{"formula": "SiGe₅C₆", "sg": "P31m", "case": "(10-10) facet, 14.3 Å film", "xc": "LDA", "remark": "doubtful: it includes the strain energy of another functional's geometry", "E_surf [J m-2]": 1.3}
{"formula": "InAlO3", "sg": "R3c", "case": "(11-20) surface, 7.8 Å film", "xc": "GGA-PBE", "E_surf [J m-2]": 1.2}
{"formula": "rutile-type RuO₂", "case": "(001) facet, 6.2 Å film", "xc": "MACE-MPA-0 (machine-learned potential)", "E_surf [J m-2]": 1.6}
{"formula": "PtNiSi2", "sg": "Pmc21", "case": "(010) surface, 11.6 Å film", "xc": "GGA-PBEsol", "E_surf [J m-2]": 2.3}
{"formula": "B20 CoSi", "case": "(001) facet, 8.9 Å film", "xc": "r²SCAN", "remark": "doubtful: it includes the strain energy of another functional's geometry", "E_surf [J m-2]": 2.1}
{"formula": "CoCu4", "sg": "C2/m", "case": "(100) surface, 11.0 Å film", "xc": "PET-OMat-S (machine-learned potential)", "E_surf [J m-2]": 1.8}
{"formula": "InGaNAs", "sg": "P3m1", "case": "(11-20) surface, 3.5 Å film", "xc": "LDA", "E_surf [J m-2]": 0.1}
{"formula": "VWCN", "sg": "R3m", "case": "(11-20) facet, 9.0 Å film", "xc": "GGA-PBE", "remark": "doubtful: it includes the strain energy of another functional's geometry", "E_surf [J m-2]": 2.2}